Computed values

formula; space group; case; theory; remark; result
Nb5Mo intermetallic; P-3m1, trigonal; -; WC; -; lowest zone-centre optic mode frequency (negative when imaginary) 145.1 cm-1
CrIr2Ni9 intermetallic; P4/mmm, tetragonal; -; DFT-HSE06; doubtful; lowest zone-centre optic mode frequency (negative when imaginary) -299.9 cm-1
Co2Ru2GeSi; P4mm; -; DFT-PBEsol; -; lowest zone-centre optic mode frequency (negative when imaginary) 123.9 cm-1
C16H12N8Te2; P-1; -; rVV10; -; lowest zone-centre optic mode frequency (negative when imaginary) 40.52 cm-1
C12H14N4O6Zn; P-1, triclinic; under 2 GPa pressure; r2SCAN+D3(BJ); -; lowest zone-centre optic mode frequency (negative when imaginary) 42.36 cm-1
Ni3CuAl2 intermetallic; P3m1, trigonal; -; EAM (force field); doubtful: it relaxed to a cell whose proportions differ from the given one's by over 8%; lowest zone-centre optic mode frequency (negative when imaginary) 37.75 cm-1
titanium vanadium carbide (Ti2V2C3); C2/m, monoclinic; -; PET-MAD-S 1.6 (machine-learned potential); -; lowest zone-centre optic mode frequency (negative when imaginary) 220.6 cm-1
YLiGa intermetallic; C2/m, monoclinic; -; DFT-PBEsol; -; lowest zone-centre optic mode frequency (negative when imaginary) 71.22 cm-1
B4N2PAs; Pmm2, orthorhombic; -; rev-vdW-DF2; -; "lowest zone-centre optic mode frequency (negative when imaginary) -83.75 cm-1; reflectance R at λ = 589 nm 31.97 %; refractive index at a wavelength of 589 nm 3.161; imaginary part of the refractive index at 589 nm 1.128; refractive index at a wavelength of 193 nm 2.287; imaginary part of the refractive index at 193 nm 0.778"
zirconium tin nitride (Zr3SnN); Cmcm, orthorhombic; -; MACE-MPA-0 (machine-learned potential); -; lowest zone-centre optic mode frequency (negative when imaginary) 86.34 cm-1
ScPdGa; P-62m; -; PET-OMat-S (machine-learned potential); -; lowest zone-centre optic mode frequency (negative when imaginary) 96.43 cm-1
nickel indium antimonide (Ni8In2Sb); C2/m, monoclinic; -; SevenNet-0 (machine-learned potential); -; lowest zone-centre optic mode frequency (negative when imaginary) -37.82 cm-1
Zr6VCrMn8 intermetallic; I4/mmm, tetragonal; -; DFT-PBEsol; doubtful; lowest zone-centre optic mode frequency (negative when imaginary) 51.21 cm-1
cesium indium chloride (Cs2InCl5); P4/mmm, tetragonal; -; PET-OMat-S (machine-learned potential); -; lowest zone-centre optic mode frequency (negative when imaginary) 31.61 cm-1
Ta2MoCo9 intermetallic; R3m, rhombohedral; -; EAM (force field); -; lowest zone-centre optic mode frequency (negative when imaginary) 81.52 cm-1
barium nitride (Ba5N4); Cmce, orthorhombic; -; SevenNet-0+D3(BJ) (machine-learned potential); doubtful: it relaxed to a cell whose proportions differ from the given one's by over 8%; lowest zone-centre optic mode frequency (negative when imaginary) -46.86 cm-1
La2GdO4Cl; P4/mmm, tetragonal; -; DFT-PBEsol; -; lowest zone-centre optic mode frequency (negative when imaginary) 19.73 cm-1
Hg3ZnSTe3; R3m; -; Stillinger-Weber (force field); -; lowest zone-centre optic mode frequency (negative when imaginary) 52.94 cm-1
barium cerium cobalt oxide (BaCeCo2O6); P4/mmm, tetragonal; -; SevenNet-l3i5 (machine-learned potential); -; lowest zone-centre optic mode frequency (negative when imaginary) -131.4 cm-1
Rh3Co intermetallic; P63/mmc, hexagonal; -; PET-OMat-S (machine-learned potential); -; lowest zone-centre optic mode frequency (negative when imaginary) 86.13 cm-1
Cr2GeN; P63/mmc, hexagonal; -; MACE-MPA-0 (machine-learned potential); -; lowest zone-centre optic mode frequency (negative when imaginary) 53.24 cm-1
Ag4Au5Pd; P2/m; -; DFT-PBEsol; -; lowest zone-centre optic mode frequency (negative when imaginary) 55.48 cm-1
Ti4AgAl5 intermetallic; P4/mmm, tetragonal; -; EAM (force field); -; lowest zone-centre optic mode frequency (negative when imaginary) 37.38 cm-1
SnPb7S6Se2; C2/m, monoclinic; -; PET-OMAD-S (machine-learned potential); -; lowest zone-centre optic mode frequency (negative when imaginary) 27.18 cm-1
CaMgCu2Al2; P-3m1; -; SevenNet-0 (machine-learned potential); -; lowest zone-centre optic mode frequency (negative when imaginary) 88.23 cm-1
CuCaOS; P63mc, hexagonal; -; MACE-MPA-0 (machine-learned potential); -; lowest zone-centre optic mode frequency (negative when imaginary) 64.33 cm-1
Co2AgCu2In; P-6m2; -; SevenNet-l3i5 (machine-learned potential); -; lowest zone-centre optic mode frequency (negative when imaginary) -67.22 cm-1
Nb2Co3Cu; R-3m; -; DFT-HSE06; -; lowest zone-centre optic mode frequency (negative when imaginary) -67.10 cm-1
Sr2NiTaO6; Fm-3m; -; DFT-PBEsol; -; "lowest zone-centre optic mode frequency (negative when imaginary) -80.38 cm-1; reflectance R at λ = 589 nm 14.55 %; refractive index at a wavelength of 589 nm 2.140; refractive index at a wavelength of 193 nm 1.443"
CsKPdSi2; P-6m2; -; vdW-DF-C09; -; lowest zone-centre optic mode frequency (negative when imaginary) 25.23 cm-1
InZnGeAs3; Cm, monoclinic; -; MACE-MPA-0 (machine-learned potential); -; lowest zone-centre optic mode frequency (negative when imaginary) 59.45 cm-1
AuZn2Sn; P4/mmm; -; PET-MAD-S 1.6 (machine-learned potential); -; lowest zone-centre optic mode frequency (negative when imaginary) -39.46 cm-1